Calculations on an isolated system of two neutral calcium atoms (lowest-energy electronic solution found, vs. two non-interacting atoms) with scalar-relativistic Hartree-Fock (remark: not checked against measurements) yield a potential energy of interaction with the atoms 0.2 Å apart of 7793.1 eV, a potential energy of interaction with the atoms 0.25 Å apart of 5016.2 eV, a potential energy of interaction with the atoms 0.3 Å apart of 3313.2 eV, a potential energy of interaction with the atoms 0.35 Å apart of 2273.7 eV, a potential energy of interaction with the atoms 0.4 Å apart of 1621.7 eV and a potential energy of interaction with the atoms 0.45 Å apart of 1187.3 eV.
With scalar-relativistic CCSD(T), we obtain for a single gas-phase pair of neutral Ge and Se atoms (lowest-energy electronic solution found, vs. two non-interacting atoms) (remark: not checked against measurements) a potential energy of interaction with the atoms 0.7 Å apart of 554.5 eV, a potential energy of interaction with the atoms 0.8 Å apart of 313.0 eV, a potential energy of interaction with the atoms 0.9 Å apart of 185.4 eV, a potential energy of interaction with the atoms 1 Å apart of 114.3 eV, a potential energy of interaction with the atoms 1.1 Å apart of 72.04 eV and a potential energy of interaction with the atoms 1.2 Å apart of 45.31 eV.
With scalar-relativistic Hartree-Fock, we obtain for a single gas-phase pair of neutral O and Ni atoms (lowest-energy electronic solution found, vs. two non-interacting atoms) (remark: not checked against measurements) a potential energy of interaction with the atoms 0.125 Å apart of 10769.3 eV, a potential energy of interaction with the atoms 0.15 Å apart of 7775.1 eV, a potential energy of interaction with the atoms 0.2 Å apart of 4400.0 eV, a potential energy of interaction with the atoms 0.25 Å apart of 2723.9 eV, a potential energy of interaction with the atoms 0.3 Å apart of 1814.1 eV and a potential energy of interaction with the atoms 0.35 Å apart of 1266.9 eV.
Calculations on a single gas-phase pair of neutral Zr and Os atoms (lowest-energy electronic solution found, vs. two non-interacting atoms) with scalar-relativistic LDA (remark: not checked against measurements) yield a potential energy of interaction with the atoms 0.35 Å apart of 10201.0 eV, a potential energy of interaction with the atoms 0.4 Å apart of 7003.9 eV, a potential energy of interaction with the atoms 0.45 Å apart of 4907.3 eV, a potential energy of interaction with the atoms 0.5 Å apart of 3462.1 eV, a potential energy of interaction with the atoms 0.6 Å apart of 1835.8 eV and a potential energy of interaction with the atoms 0.7 Å apart of 1050.3 eV.
With scalar-relativistic r2SCAN, we obtain for a single gas-phase pair of neutral Si and Te atoms (lowest-energy electronic solution found, vs. two non-interacting atoms) (remark: not checked against measurements) a potential energy of interaction with the atoms 2 Å apart of -3.544 eV.
With scalar-relativistic r2SCAN, we obtain for an isolated pair of neutral Al and Cr atoms (lowest electronic state found, relative to the separate atoms) (remark: not checked against measurements) a potential energy of interaction with the atoms 1 Å apart of 64.69 eV, a potential energy of interaction with the atoms 1.1 Å apart of 40.65 eV, a potential energy of interaction with the atoms 1.2 Å apart of 26.17 eV, a potential energy of interaction with the atoms 1.3 Å apart of 17.23 eV, a potential energy of interaction with the atoms 1.4 Å apart of 11.51 eV and a potential energy of interaction with the atoms 1.5 Å apart of 7.792 eV.
Calculations on a single gas-phase pair of neutral Au and Bi atoms (lowest-energy electronic solution found, vs. two non-interacting atoms) with scalar-relativistic r2SCAN (remark: not checked against measurements; lacks spin-orbit coupling, which matters here) yield a potential energy of interaction with the atoms 2 Å apart of 2.162 eV, a potential energy of interaction with the atoms 2.2 Å apart of -1.051 eV and a potential energy of interaction with the atoms 2.4 Å apart of -2.169 eV.
Calculations on a single gas-phase pair of neutral Br and Tl atoms (lowest-energy electronic solution found, vs. two non-interacting atoms) with scalar-relativistic MP2 (remark: not checked against measurements) yield a potential energy of interaction with the atoms 0.5 Å apart of 3369.9 eV, a potential energy of interaction with the atoms 0.6 Å apart of 1809.1 eV, a potential energy of interaction with the atoms 0.7 Å apart of 1053.7 eV, a potential energy of interaction with the atoms 0.8 Å apart of 640.3 eV, a potential energy of interaction with the atoms 0.9 Å apart of 394.3 eV and a potential energy of interaction with the atoms 1 Å apart of 245.7 eV.
Calculations on a single gas-phase pair of neutral Ar and K atoms (lowest-energy electronic solution found, vs. two non-interacting atoms) with scalar-relativistic Hartree-Fock (remark: not checked against measurements) yield a potential energy of interaction with the atoms 0.15 Å apart of 11839.6 eV, a potential energy of interaction with the atoms 0.2 Å apart of 6807.1 eV, a potential energy of interaction with the atoms 0.25 Å apart of 4366.7 eV, a potential energy of interaction with the atoms 0.3 Å apart of 2982.4 eV, a potential energy of interaction with the atoms 0.35 Å apart of 2053.1 eV and a potential energy of interaction with the atoms 0.4 Å apart of 1461.8 eV.
With scalar-relativistic LDA, we obtain for a single gas-phase pair of neutral Te and Os atoms (lowest-energy electronic solution found, vs. two non-interacting atoms) (remark: not checked against measurements; lacks spin-orbit coupling, which matters here) a potential energy of interaction with the atoms 1.2 Å apart of 126.1 eV, a potential energy of interaction with the atoms 1.3 Å apart of 81.07 eV, a potential energy of interaction with the atoms 1.4 Å apart of 50.62 eV, a potential energy of interaction with the atoms 1.5 Å apart of 30.48 eV, a potential energy of interaction with the atoms 1.6 Å apart of 17.34 eV and a potential energy of interaction with the atoms 1.8 Å apart of 3.361 eV.
Calculations on a single gas-phase pair of neutral Ti and Rb atoms (lowest-energy electronic solution found, vs. two non-interacting atoms) with scalar-relativistic MP2 (remark: not checked against measurements; less sure, as one determinant describes the pair poorly) yield a potential energy of interaction with the atoms 2.2 Å apart of 1.937 eV, a potential energy of interaction with the atoms 2.4 Å apart of 1.213 eV, a potential energy of interaction with the atoms 2.6 Å apart of 0.789 eV and a potential energy of interaction with the atoms 2.8 Å apart of 0.512 eV.
Calculations on a single gas-phase pair of neutral N and Ge atoms (lowest-energy electronic solution found, vs. two non-interacting atoms) with scalar-relativistic ωB97M-V (remark: not checked against measurements) yield a potential energy of interaction with the atoms 1.5 Å apart of -2.811 eV.
With scalar-relativistic CCSD(T), we obtain for a single gas-phase pair of neutral Kr and Cs atoms (lowest-energy electronic solution found, vs. two non-interacting atoms) (remark: not checked against measurements) a potential energy of interaction with the atoms 0.9 Å apart of 393.7 eV, a potential energy of interaction with the atoms 1 Å apart of 266.7 eV, a potential energy of interaction with the atoms 1.1 Å apart of 186.8 eV, a potential energy of interaction with the atoms 1.2 Å apart of 133.0 eV, a potential energy of interaction with the atoms 1.3 Å apart of 95.95 eV and a potential energy of interaction with the atoms 1.4 Å apart of 69.94 eV.
Calculations on a single gas-phase pair of neutral C and Ca atoms (lowest-energy electronic solution found, vs. two non-interacting atoms) with scalar-relativistic ωB97M-V (remark: not checked against measurements) yield a potential energy of interaction with the atoms 0.35 Å apart of 812.7 eV, a potential energy of interaction with the atoms 0.4 Å apart of 586.3 eV, a potential energy of interaction with the atoms 0.45 Å apart of 438.2 eV, a potential energy of interaction with the atoms 0.5 Å apart of 335.8 eV, a potential energy of interaction with the atoms 0.6 Å apart of 200.8 eV and a potential energy of interaction with the atoms 0.7 Å apart of 116.7 eV.
Calculations on a single gas-phase pair of neutral F and Cu atoms (lowest-energy electronic solution found, vs. two non-interacting atoms) with scalar-relativistic Hartree-Fock (remark: not checked against measurements) yield a potential energy of interaction with the atoms 0.45 Å apart of 688.3 eV, a potential energy of interaction with the atoms 0.5 Å apart of 491.0 eV, a potential energy of interaction with the atoms 0.6 Å apart of 267.3 eV, a potential energy of interaction with the atoms 0.7 Å apart of 155.5 eV, a potential energy of interaction with the atoms 0.8 Å apart of 93.53 eV and a potential energy of interaction with the atoms 0.9 Å apart of 56.15 eV.
Calculations on a single gas-phase pair of neutral N and Fe atoms (lowest-energy electronic solution found, vs. two non-interacting atoms) with scalar-relativistic LDA (remark: not checked against measurements) yield a potential energy of interaction with the atoms 0.9 Å apart of 25.05 eV, a potential energy of interaction with the atoms 1 Å apart of 11.19 eV, a potential energy of interaction with the atoms 1.1 Å apart of 3.137 eV, a potential energy of interaction with the atoms 1.2 Å apart of -1.451 eV, a potential energy of interaction with the atoms 1.3 Å apart of -3.821 eV and a potential energy of interaction with the atoms 1.4 Å apart of -4.773 eV.
Calculations on a single gas-phase pair of neutral Cu and Kr atoms (lowest-energy electronic solution found, vs. two non-interacting atoms) with scalar-relativistic ωB97M-V (remark: not checked against measurements) yield a potential energy of interaction with the atoms 0.25 Å apart of 10610.3 eV, a potential energy of interaction with the atoms 0.3 Å apart of 6968.3 eV, a potential energy of interaction with the atoms 0.35 Å apart of 4608.3 eV, a potential energy of interaction with the atoms 0.4 Å apart of 3188.0 eV, a potential energy of interaction with the atoms 0.45 Å apart of 2293.0 eV and a potential energy of interaction with the atoms 0.5 Å apart of 1673.0 eV.
With scalar-relativistic MP2, we obtain for a single gas-phase pair of neutral Y and Ta atoms (lowest-energy electronic solution found, vs. two non-interacting atoms) (remark: not checked against measurements; lacks spin-orbit coupling, which matters here; far from CCSD(T), as second order isn't enough) a potential energy of interaction with the atoms 1.5 Å apart of 19.80 eV, a potential energy of interaction with the atoms 1.6 Å apart of 10.92 eV and a potential energy of interaction with the atoms 1.8 Å apart of 1.992 eV.
Calculations on a single gas-phase pair of neutral Na and Al atoms (lowest-energy electronic solution found, vs. two non-interacting atoms) with scalar-relativistic Hartree-Fock (remark: not checked against measurements) yield a potential energy of interaction with the atoms 1.4 Å apart of 9.712 eV, a potential energy of interaction with the atoms 1.5 Å apart of 7.472 eV, a potential energy of interaction with the atoms 1.6 Å apart of 5.810 eV, a potential energy of interaction with the atoms 1.8 Å apart of 3.535 eV, a potential energy of interaction with the atoms 2 Å apart of 2.143 eV and a potential energy of interaction with the atoms 2.2 Å apart of 1.114 eV.
With scalar-relativistic MP2, we obtain for a single gas-phase pair of neutral Li and Se atoms (lowest-energy electronic solution found, vs. two non-interacting atoms) (remark: not checked against measurements) a potential energy of interaction with the atoms 0.8 Å apart of 52.59 eV, a potential energy of interaction with the atoms 0.9 Å apart of 34.40 eV, a potential energy of interaction with the atoms 1 Å apart of 23.30 eV, a potential energy of interaction with the atoms 1.1 Å apart of 15.80 eV, a potential energy of interaction with the atoms 1.2 Å apart of 10.40 eV and a potential energy of interaction with the atoms 1.3 Å apart of 6.466 eV.
Calculations on a single gas-phase pair of neutral C and Au atoms (lowest-energy electronic solution found, vs. two non-interacting atoms) with scalar-relativistic Hartree-Fock (remark: not checked against measurements) yield a potential energy of interaction with the atoms 0.2 Å apart of 7468.5 eV, a potential energy of interaction with the atoms 0.25 Å apart of 4610.0 eV, a potential energy of interaction with the atoms 0.3 Å apart of 3022.2 eV, a potential energy of interaction with the atoms 0.35 Å apart of 2039.9 eV, a potential energy of interaction with the atoms 0.4 Å apart of 1418.7 eV and a potential energy of interaction with the atoms 0.45 Å apart of 1017.5 eV.
Calculations on a single gas-phase pair of neutral As and Xe atoms (lowest-energy electronic solution found, vs. two non-interacting atoms) with scalar-relativistic PBE0 (remark: not checked against measurements) yield a potential energy of interaction with the atoms 0.3 Å apart of 10466.7 eV, a potential energy of interaction with the atoms 0.35 Å apart of 7111.4 eV, a potential energy of interaction with the atoms 0.4 Å apart of 4970.6 eV, a potential energy of interaction with the atoms 0.45 Å apart of 3500.0 eV, a potential energy of interaction with the atoms 0.5 Å apart of 2543.9 eV and a potential energy of interaction with the atoms 0.6 Å apart of 1448.5 eV.
Calculations on an isolated pair of neutral He and Be atoms (lowest electronic state found, relative to the separate atoms) with scalar-relativistic MP2 (remark: not checked against measurements) yield a potential energy of interaction with the atoms 2 Å apart of 0.565 eV, a potential energy of interaction with the atoms 2.2 Å apart of 0.355 eV, a potential energy of interaction with the atoms 2.4 Å apart of 0.216 eV, a potential energy of interaction with the atoms 2.6 Å apart of 0.128 eV, a potential energy of interaction with the atoms 2.8 Å apart of 0.074 eV and a potential energy of interaction with the atoms 3 Å apart of 0.041 eV.
With scalar-relativistic LDA, we obtain for a single gas-phase pair of neutral Ni and Lu atoms (lowest-energy electronic solution found, vs. two non-interacting atoms) (remark: not checked against measurements) a potential energy of interaction with the atoms 0.7 Å apart of 682.1 eV, a potential energy of interaction with the atoms 0.8 Å apart of 375.4 eV, a potential energy of interaction with the atoms 0.9 Å apart of 213.5 eV, a potential energy of interaction with the atoms 1 Å apart of 124.4 eV, a potential energy of interaction with the atoms 1.1 Å apart of 72.77 eV and a potential energy of interaction with the atoms 1.2 Å apart of 41.74 eV.